Calculations on Cs$_2$GeTe$_3$O$_{12}$ (R-3m) with r²SCAN yield a density of 5.95 g/cm³, an energy above competing phases of -68 meV/atom and a cohesive energy of 3.99 eV/atom. Calculations on InGeTe (R-3m) with GGA-PBEsol yield a density of 5.66 g/cm³, an energy above competing phases of 34 meV/atom and a states at Fermi level of 0.03 per eV per atom. Calculations on Y6GaSi2 (Immm) with r²SCAN yield a density of 4.72 g/cm³, an energy above competing phases of 31 meV/atom, a cohesive energy of 4.71 eV/atom and a states at Fermi level of 0.64 per eV per atom. With r²SCAN, we obtain for the zirconium zinc oxide Zr$_3$ZnO (Imma) a density of 6.88 g/cm³, a cohesive energy of 5.50 eV/atom and a states at Fermi level of 0.867 per eV per atom. With r²SCAN, we obtain for MgPd$_2$In$_3$ intermetallic (P-4m2) a density of 7.50 g/cm³, an energy above competing phases of 43 meV/atom, a cohesive energy of 3.34 eV/atom and a states at Fermi level of 0.39 per eV per atom. With r²SCAN, we obtain for the hafnium oxide Hf$_2$O (P-31m) a density of 13.60 g/cm³, an energy above competing phases of 24 meV/atom, a cohesive energy of 7.15 eV/atom and a states at Fermi level of 0.23 per eV per atom. Calculations on TbMn4Si2 (P42/mnm) with r²SCAN yield a density of 6.43 g/cm³, an energy above competing phases of -30 meV/atom and a states at Fermi level of 0.49 per eV per atom. With r²SCAN, we obtain for the niobium gallium boride Nb$_4$GaB (Cmcm) a density of 8.20 g/cm³, an energy above competing phases of 113 meV/atom, a cohesive energy of 6.14 eV/atom and a states at Fermi level of 0.51 per eV per atom. As measured, PbMoO4 (I41/a) has a density of 6.815 g/cm³ (wulfenite). Calculations on wulfenite (lead(II) molybdate) (I4$_1$/a) with r2SCAN+rVV10 yield a density of 6.92 g/cm³, an energy above competing phases of -95 meV/atom and a cohesive energy of 5.42 eV/atom. Calculations on the strontium zinc antimonide SrZnSb$_2$ (Pnma) with r²SCAN yield a density of 5.84 g/cm³, an energy above competing phases of -6 meV/atom, a cohesive energy of 2.78 eV/atom and a states at Fermi level of 0.05 per eV per atom. With r2SCAN+rVV10, we obtain for Sn5S6 (C2/m) a density of 4.87 g/cm³, an energy above competing phases of 91 meV/atom, a cohesive energy of 3.66 eV/atom and a states at Fermi level of 0.31 per eV per atom. With r2SCAN+rVV10, we obtain for the cesium titanium sulfide Cs$_6$TiS$_4$ (P6$_3$mc) a density of 3.88 g/cm³, an energy above competing phases of 32 meV/atom and a cohesive energy of 3.32 eV/atom.